Calculated properties

Q: What does HSE06-D3(BJ)//r2SCAN+rVV10 give for a neutral Pb atom on Si's site in Si(001)-(2×1):H at an in-plane strain of +3.0% (surface supercell of 2.51 nm²) (remark: r2SCAN+rVV10 missed its lab check)?
A: The layer-9-to-top-layer segregation energy, negative values favour segregation is 0.07 eV, the segregation energy from the ninth to the second atomic layer, negative if favourable is -0.22 eV, the energy change on moving the atom from the ninth to the third layer, between dimer rows is -0.37 eV, the ΔE_seg (L9 → L3, sub-dimer-row site), <0 favourable is 0.20 eV, the fourth-layer segregation energy between the dimer rows, referenced to the ninth layer, negative if favourable is -0.25 eV and the segregation energy from the ninth to the fourth atomic layer (under a dimer row), negative if favourable is 0.22 eV.

Task: estimate the ωB97M-V//r2SCAN+rVV10 result for a neutral Ge atom on C's site in H-terminated diamond(001)-(2×1) (surface supercell of 1.01 nm²) (remark: r2SCAN+rVV10 missed its lab check).
Answer: layer-9-to-top-layer segregation energy, negative values favour segregation -4.64 eV, segregation energy from the ninth to the second atomic layer, negative if favourable -2.91 eV, energy change on moving the atom from the ninth to the third layer, between dimer rows -2.34 eV, ΔE_seg (L9 → L3, sub-dimer-row site), <0 favourable 0.24 eV, fourth-layer segregation energy between the dimer rows, referenced to the ninth layer, negative if favourable -1.38 eV and segregation energy from the ninth to the fourth atomic layer (under a dimer row), negative if favourable 0.96 eV